Formula  Symmetry  Method  Reuss bulk modulus at 300 K by r2SCAN [GPa]
monoclinic BeB₂O₄  Cc  r2SCAN, Reuss's bound at 300 K  240.1
rhombohedral Th₃P₂N₂  R3̄m  r2SCAN, Reuss's bound at 300 K  112.0